crystal, space group, functional, calculated Eg [eV]
orthorhombic LiK₂BAs₂, No. 59, r2SCAN+rVV10, 0.0
cubic Al₅AgS₈, No. 216, DFT-r2SCAN, 1.9
orthorhombic ordered Sr₀.₅Ca₀.₅TiO₃, No. 40, DFT-r2SCAN, 2.5
monoclinic Y₃LiSiSe₆S, No. 4, r2SCAN+rVV10, 2.2